{"compound": "amorphous InGaZnO4 of low density (4.75 g/cm³)", "system": "Ga atom (bonded to 4 O; 3.25 Å from the defect) at interstitial H (charge -1; as a hydroxyl; nearest metals Ga at 2.4 Å, Zn at 2.6 Å, In at 2.6 Å, Ga at 3.0 Å and Ga at 3.1 Å)", "method": "DFT (r2SCAN)", "remark": "not checked against measurements; a learned potential made the glass; metals trap two of the electrons, and in HSE06 such forms are almost never as stable as charge +1; includes a lasting rearrangement of the glass; without the cell's charged background, about 0.2 eV higher per unit of positive charge; with the core hole its sign may differ", "initial-state Ga 1s binding energy relative to the average for gallium in the defect-free film [eV]": 0.22, "Ga 1s binding energy shift in the initial-state approximation, relative to the same atom without the defect [eV]": 0.24}